Computed values

When AlAu (Pnma, #62) is calculated with r²SCAN+SOC, the density of states within about 0.4 eV of the Fermi level is 0.228 states/eV per atom.

When neutral cobalt on the manganese site (next to 4 Co, 4 Ni and 4 Pt) in Ni$_5$Pt$_2$Co$_2$Mn$_3$ (Pm, #6) (cell size N$_{atoms}$ = 24) is calculated with optPBE-vdW, the density of states within about 0.4 eV of the Fermi level is 1.206 states/eV per atom, the spin polarisation near the Fermi level is -20.67 %, the net spin moment of the cell is 32.32 μB and the largest spin moment on one atom is 3.347 μB.

When Au$_2$Al$_{10}$Mn (P1, #1) (pair in the close arrangement) is calculated with HSE06, the density of states within about 0.4 eV of the Fermi level is 0.309 states/eV per atom, the spin polarisation near the Fermi level is -20.56 %, the net spin moment of the cell is 2.841 μB and the largest spin moment on one atom is 3.494 μB.

We ran GFN1-xTB (tight binding) on MoWZr$_2$S$_8$ (Pmm2, #25) and found that its density of states within about 0.4 eV of the Fermi level is 0.516 states/eV per atom.

We ran r2SCAN on Cu$_5$Sb (C2/m, #12) and found that its density of states within about 0.4 eV of the Fermi level is 0.258 states/eV per atom.

We ran r²SCAN+rVV10 on substitutional nitrogen on the oxygen site (next to 2 Zr) in TaZr$_2$Ba$_3$O$_9$ (P$\bar{3}$m1, #164) (site fraction 1/18) and found that its density of states within about 0.4 eV of the Fermi level is 0.148 states/eV per atom.

When substitutional palladium on the platinum site in NiPtSr$_6$ (P$\bar{3}$1c, #163) (site fraction 1/4) is calculated with BEEF-vdW, the density of states within about 0.4 eV of the Fermi level is 0.689 states/eV per atom.

We ran r2SCAN on Cd substituting for Ga in Ba2Pt5Ga4 (Fmmm) (1 in 12) and found that its density of states within about 0.4 eV of the Fermi level is 0.359 states/eV per atom.

We ran WC on AgMg$_3$Au$_2$Pt$_2$ (R$\bar{3}$m, #166) (remark: doubtful) and found that its density of states within about 0.4 eV of the Fermi level is 0.402 states/eV per atom.

We ran LDA on neutral calcium on the silver site (site 1 of 3) in Al$_6$Ag$_6$Ca (C2/m, #12) (cell size N$_{atoms}$ = 26) and found that its density of states within about 0.4 eV of the Fermi level is 0.276 states/eV per atom.

When Zn substituting for Ge (4-fold site) in La2Ir4Ge3Si (C222) (1 in 9) is calculated with r2SCAN, the density of states within about 0.4 eV of the Fermi level is 0.509 states/eV per atom.

When P substituting for S (site 1 of 3) in TiPt4S3Se7 (P3m1) (1 in 9) is calculated with rev-vdW-DF2, the density of states within about 0.4 eV of the Fermi level is 0.243 states/eV per atom.